r2SCAN+rVV10 predicts that CsAgTe (P4/nmm, #129) has an ε$_s$ of 10.5.
r2SCAN+rVV10 predicts that CaY$_2$CBr$_4$ (P$\bar{3}$m1, #164) (temperature: 300) has a r2SCAN Boltzmann-transport lattice thermal conductivity κ$_l$ along the best-conducting direction at 300 K of 5.01 W/(m·K), a mean κ$_{lat}$ at 300 K with no phonon–isotope scattering (r2SCAN phonon BTE) of 3.55 W/(m·K), a four-phonon scattering rate of heat-carrying phonons normalized to their total rate at 300 K (Boltzmann equation, r2SCAN functional) of 8 % and a phonon mean free path at 50% cumulative lattice thermal conductivity at 300 K (BTE, r2SCAN) of 19.9 nm.